First-principles data

The 121Sb Mössbauer spectrum of K₃SbSe₃ in P2₁3 was studied in r2SCAN+rVV10, where its isomer shift against InSb (Sb) equals -2.86 mm/s, its quadrupole coupling (Sb) equals 10.20 mm/s, its field gradient Vzz (Sb) equals -23.3 ×10²¹ V/m² and its field gradient's asymmetry (Sb) equals 0.00.
Within r2SCAN meta-GGA, the 121Sb Mössbauer spectrum of SrBiMnSbO₆ in Pc is found to have an isomer shift against InSb (Sb) of 7.46 mm/s, a quadrupole coupling (Sb) of 2.21 mm/s, a field gradient Vzz (Sb) of -5.03 ×10²¹ V/m² and a field gradient's asymmetry (Sb) of 0.34.